the gas-phase dissociative ionization e⁻ + GaI2 → GaI⁺ + I + 2 e⁻; r2SCAN-D4//ωB97X-D3(BJ) (remark: not checked against measurements); thermochemical threshold at 0 K: 10.33 eV
an extra Cu atom in phosphosilicate glass with one P to eight Si, charge +2, Fermi level at mid-gap, mean over cells' lowest sites; r²SCAN (remark: not checked against measurements; the glass is a bond-switching model); solution energy relative to bulk Cu: 4.13 eV; solution energy relative to a free copper atom: 0.23 eV
amorphous SiO2 with 4.1 OH per nm², reaction O-[C4H12NSi]* + Ru(acac)3 → O-Ru(acac)2* + [C4H12NSi]acac (Ru(acac)3 = tris(acetylacetonato)ruthenium) at a full inhibitor layer of bis(dimethylamino)dimethylsilane (bound by SiMe2(NMe2)2 + H* → SiC4H12N* + C2H7N; 2.1 per nm²), 1.45 nm² cell, gas at 10 Pa; transition-state theory on r2SCAN+rVV10 (remark: not checked against measurements; a higher saddle may lie on the way; crowded by its periodic images; one patch of a glass that a learned potential made; the slab has a lower form; with estimated vibrations); log10 of the net rate per site in s⁻¹ at 150 °C, for this reaction in the absence of competing ones: -38.3; log10 of the net rate per site in s⁻¹ at 250 °C, for this reaction in the absence of competing ones: -31.9; log10 of the net rate per site in s⁻¹ at 350 °C, for this reaction in the absence of competing ones: -27.6
pristine RuAl (110) facet, surface Ru atom (bonded to 6 Al and 4 Ru, and to 2 C and Ni of the adsorbate; 0.2 Å above the adsorbate-free surface's top heavy atom; one of 2 alike) beside intact adsorbed NiCp2, coverage 1.00 per nm²; RPBE ΔSCF on r2SCAN+rVV10 geometries (remark: its lab check passed, but had no case like this; partly dissociated, with a bond stretched by over 18%); Ru 3d5/2 core-level shift with respect to the substrate line: 0.36 eV
gas-phase reaction SnHMe3 → SnHMe2 + Me; a collision-limit estimate on ωB97M-V//PBE0-D3(BJ) (remark: not checked against measurements); upper bound on log10(k∞/s⁻¹) at 200 °C: -13.7; upper bound on log10(k∞/s⁻¹) at 300 °C: -8.0; upper bound on log10(k∞/s⁻¹) at 400 °C: -4.1
amorphous phase of In-Ga-Zn-O with 2:1:2 cation stoichiometry, O atom (bonded to 2 In, 1 Ga and 1 Zn; 2.27 Å from the defect) at interstitial H (charge +1; as a hydroxyl; nearest metals Ga at 2.3 Å, Zn at 2.4 Å, Ga at 2.5 Å, Ga at 2.9 Å and In at 3.3 Å); HSE06 on r2SCAN geometries (remark: such values missed their lab check; a learned potential made the glass; includes a lasting rearrangement of the glass); C_Q(¹⁷O): -2.45 MHz
Ge in place of one Al atom in the top plane of the Al-terminated θ-CuAl2(001) surface; BEEF-vdW on rescaled rev-vdW-DF2 geometries (remark: the same calculation in rev-vdW-DF2 missed its lab check on pure metals); substitution energy of Ge for Al relative to bulk Ge and bulk Al: 0.02 eV
MgAl2O4 spinel in Fd-3m, Cr on Mg's site; HSE (remark: this method missed its lab check); lowest charge state that is stable: -1 e
rutile TiO2 with 1 Hf for Ti in 8 formula units, (110) film at -2% biaxial strain, space group C2/m, the ideal rutile cell's axes a ≤ b, single domain at 0 K and fixed strain; DFT-LDA (remark: the same calculation in r2SCAN+rVV10 missed its lab check; a very soft mode makes the permittivity uncertain normal to the film; for one orientation of the dopants; undoped rutile TiO2 comes out much too soft); lowest principal static dielectric constant: 68.4; intermediate principal value of the static permittivity tensor: 95.3; largest eigenvalue of the static dielectric tensor: 329
gaseous ZnEt2(NCMe), name: (acetonitrile)diethylzinc; r2SCAN-D4//ωB97X-D3(BJ) (remark: not checked against measurements); VIE: 7.44 eV; adiabatic ionisation potential (AIP): 6.70 eV
dissociative electron attachment to gas-phase CF2I2 yielding CF2I⁻ + I; PBE0-D3(BJ)//ωB97X-D3(BJ) (remark: not checked against measurements); thermochemical threshold at 0 K: -0.31 eV
reaction Nb(CH3O)5(g) + 2 SiCl4(g) → NbSi2(s) + 5 CO(g) + 7/2 H2(g) + 8 HCl(g); ωB97M-V with measured sublimation enthalpies and rev-vdW-DF2's formation energy of the solid (remark: this method missed its lab check); ΔH(298 K) of reaction: 12.11 eV
wurtzite AlN alloyed with La at 16.7% of cation sites, where La-containing and La-free basal cation planes alternate, stress-free, Al40La8N48 cell; HSE06 on r2SCAN+rVV10 geometries (remark: this method missed its lab check); computed band gap (counting any defect levels): 3.2 eV
amorphous phase of In-Ga-Zn-O with 2:1:1 cation stoichiometry, O atom (bonded to 2 In and 2 Zn; 3.74 Å from the defect) at an O vacancy (charge 0; the missing O was bonded to 3 In; nearest metals In at 1.7 Å, In at 1.9 Å, In at 2.3 Å, In at 3.1 Å and Ga at 3.3 Å); r²SCAN (remark: not checked against measurements; a learned potential made the glass; with the core hole its sign may differ); ΔE_B(O 1s, initial state) with respect to the pristine-film O average: 0.38 eV; O 1s binding energy shift without final-state effects, relative to the same atom in the absence of the defect: -0.16 eV
amorphous Si3N4 film surface with NH2 and NH site densities of 4.3 and 4.3 nm⁻², respectively, reaction [C2H3O2]* + HfCp(NMe2)3 → NMe2* + [C2H3O2]Hf(C5H5)(NMe2)2 (HfCp(NMe2)3 = (cyclopentadienyl)tris(dimethylamido)hafnium) at a full inhibitor layer of acetic acid (bound by AcOH + NH2* → C2H3O2* + NH3; 4.3 per nm²), 1.16 nm² cell; HSE06-D3(BJ)//r2SCAN+rVV10 (remark: not checked against measurements; a higher saddle may lie on the way; its edge-sharing tetrahedra may be unusually reactive; one patch of a glass that a learned potential made; the slab has a lower form); ΔE‡ relative to the separated reactants: 2.58 eV; surface reaction barrier starting from the adsorbed state: 3.48 eV
wurtzite ZnO in P63mc, interstitial P, in the growth that favours it most, with chemical potentials relative to the elements of -0.73 eV for P; r2SCAN with HSE06 band edges (remark: a lower state may be missing; not checked against measurements); formation energy at the VBM for charge state +2: 0.13 eV; formation energy at the VBM for charge state +1: 2.09 eV; formation energy at the VBM for charge state 0: 4.38 eV; formation energy at the VBM for charge state -1: 7.24 eV